Computed values

Crystal  Space group  Theory  Lattice parameter a [Å]  c lattice constant [Å]
Y2NbIr3  P63/mmc  r²SCAN  5.609  8.251